CdI2-type FeI2, Cr atom occupying a Fe lattice site, 1 out of 8 / PET-OMat-S (machine-learned potential) (remark: doubtful: it includes the strain energy of another functional's geometry) / substitution energy -0.8 eV
Cu2WP2Cl2, Nb atom occupying a W lattice site in a sheet, 1 out of 4 / GGA-PBEsol / substitution energy -1.1 eV
cubic BaF2 (space group Fm-3m, #225), La atom occupying a Ba lattice site, 1 out of 8 / DFT-LDA (remark: doubtful: it includes the strain energy of another functional's geometry) / substitution energy 1.3 eV
tetragonal VCoSi (space group I-4m2, #119), Ta atom occupying a vanadium lattice site, at a (001) biaxial strain of -1% (ordered structure's axes), site fraction 1/8 / rSCAN (remark: doubtful: it includes the strain energy of another functional's geometry) / substitution energy 0.1 eV